Simulation summary

* single Br atom inserted into amorphous W$_2$N, avg. over cells, w/o ZPE: RPBE on rescaled r2SCAN geometries (remark: not checked against measurements; a site's energy may be too low, if the glass itself settled; the glass itself settled at a saddle, which makes this unsure; a most stable site has a host atom moved to another place, and a lower one may have been missed; an unconverged hop may be higher; leaves out a cell with no converged saddle; for H in metallic glasses such barriers are mostly above the measured ones; a learned potential made the glass) activation energy for diffusion 4.30 eV
* single Cl atom inserted into amorphous TiSi, in one cell, at the highest saddle of the easiest endless path, with nearby atoms Ti 2.22, Ti 2.43, Si 2.53, Ti 2.75 Å away, without zero-point energy: PBEsol on rescaled r2SCAN geometries (remark: not checked against measurements; a saddle's energy may be too low, if the glass itself settled; a most stable site has a host atom moved to another place, and a lower one may have been missed; an unconverged hop may be higher; for H in metallic glasses such barriers are mostly above the measured ones; a learned potential made the glass) activation energy for diffusion 2.35 eV